HISS predicts that Ti2In [Cmcm] has a DOS within ~0.4 eV of EF of 0.528 states/eV per atom.
MACE-MPA-0+D3(BJ) (machine-learned potential) gives neutral interstitial Sn in Sn3Hf2S4Se6 [P3m1] (45-atom cell, from the pure elements) a ΔEf of 0.1 eV.
HSE gives NiZr4Ge [I422] a DOS within ~0.2 eV of EF of 0.836 states/eV per atom.
PET-MAD-S 1.6 (machine-learned potential) gives ZrMoHfTaC2N2 [C2/m] a V/N of 11 Å³ per atom.
vdW-DF-C09 gives F substituting for O (2-fold site) in BaVO3Cl [Pnma] (1 in 24) (remark: doubtful: it includes the strain energy of another functional's geometry) a substitutional energy of -0.2 eV.
r²SCAN predicts that a Te substitutional on As in a sheet of AsP3 (1 in 12) (remark: doubtful) has an ionisation energy of 5.2 eV.
GGA-PBEsol predicts that a Zn substitutional on In in InCu4Dy [F-43m] (1 in 4) has a cell parameter a of 7.095 angstrom, a doped-site bond distance d_avg, averaged over the 16 nearest neighbours of 2.943 angstrom and a volume change per atom of -1.419 %.
r²SCAN gives a neutral C vacancy (site 2 of 4) in Ta5HfC6 [P4/mmm] (48-atom cell) a DOS within ~0.4 eV of EF of 0.291 states/eV per atom.